| crystal | system | functional | remark | energy relative to AbBcBbA BcCaCcB stacking [meV per unit cell] | interlayer spacing between the facing atomic planes [Å] | electrostatic potential step (vacuum above minus below) [mV] |
|---|---|---|---|---|---|---|
| parallel bilayer of WSi2N4 with its upper layer shifted 1/6 of the cell's long diagonal from AbBcBbA AbBcBbA stacking | at -4% biaxial strain, sites lettered from the bottom, anions in capitals, AbBcBbA BcCaCcB is at 1/3 | r2SCAN+rVV10 | not checked against measurements | 29.38 | 3.198 | 18.0 |